Compound; Case; Theory; Remark; Result
insertion channel of the gas-phase GeH2 + SiH2I2 reaction leading to GeH3SiHI2; -; ωB97X-D3(BJ); -; "Si-H distance (broken bond, in the product) 3.17 Å; Si-H Mayer bond order (broken bond, in the product) 0.00; Si-Ge distance (new bond in the product) 2.35 Å; Si-Ge Mayer bond order (new bond in the product) 0.95; Ge-H distance (new bond in the product) 1.53 Å; Ge-H Mayer bond order (new bond in the product) 0.96"
pre-reactive complex for the oxidative addition reaction Pt(CH3)2(CO) + SiH2Cl2 → PtH(SiHCl2)(CH3)2(CO) in the gas phase; 2S+1 = 1; ωB97X-D3(BJ); -; "Si-H distance (bond that the reaction breaks) 1.47 Å; Si-H Mayer bond order (bond that the reaction breaks) 0.94; Pt-Si distance (bond that the reaction forms) 2.98 Å; Pt-Si Mayer bond order (bond that the reaction forms) 0.18; Pt-H distance (bond that the reaction forms) 3.10 Å; Pt-H Mayer bond order (bond that the reaction forms) 0.00"
product complex of the gas-phase abstraction SiH(N(CH3)2)3 + O → Si(N(CH3)2)3 + OH; triplet spin state; ωB97X-D3(BJ); -; "Si-H distance (bond that the reaction breaks) 2.83 Å; Si-H Mayer bond order (bond that the reaction breaks) 0.00; O-H distance (bond that the reaction forms) 1.00 Å; O-H Mayer bond order (bond that the reaction forms) 0.93"
the second transition state in the aqueous cleavage of the Si-H bond of Si(SiH3)F2-H (a cluster model of silicon) by water (helped by H3PO4); "3 further explicit waters, etchant at 1 mol/L, associative path; at this point: Si-H breaks and H transfer"; B3LYP-D4/C-PCM; -; "Si-H distance (bond to the leaving group) 1.684 Å; magnitude of the imaginary frequency 959 cm-1"
the reactant complex of the gas-phase oxidative addition Ir(Me-amd)(CO)2 + SiH2Cl2 → IrH(Me-amd)(SiHCl2)(CO)2; "singlet; Me-amd: N,N'-dimethylacetamidinate"; ωB97X-D3(BJ); -; "Si-H distance (bond that the reaction breaks) 1.47 Å; Si-H Mayer bond order (bond that the reaction breaks) 0.93; Ir-Si distance (bond that the reaction forms) 3.63 Å; Ir-Si Mayer bond order (bond that the reaction forms) 0.04; Ir-H distance (bond that the reaction forms) 3.02 Å; Ir-H Mayer bond order (bond that the reaction forms) 0.00"
oxidative addition reaction NiCl2 + SiH2Cl2 → NiH(SiHCl2)Cl2 in the gas phase; -; ωB97X-D3(BJ); "spin-contaminated; a species has a lower, rearranged form; a species is a high-lying singlet, not what would really form"; "Si-H distance (broken bond, in the product) 3.95 Å; Si-H Mayer bond order (broken bond, in the product) 0.05; Ni-Si distance (new bond in the product) 2.40 Å; Ni-Si Mayer bond order (new bond in the product) 0.51; Ni-H distance (new bond in the product) 1.55 Å; Ni-H Mayer bond order (new bond in the product) 0.58"
transition state of the gas-phase ligand exchange TaH3Cp2 + SiH3N(CH3)2 → TaH2(N(CH3)2)Cp2 + SiH4; on the S = 0 spin surface; ωB97X-D3(BJ); -; "Si-H distance (forming bond) 1.52 Å; Si-H Mayer bond order (forming bond) 0.73"